WC run on NaKO in Cmmm, orthorhombic (remark: doubtful: it includes the strain energy of another functional's geometry) finished: E_mix (ref. K2O and Na2O, both P42/mnm) = 13.24 meV/atom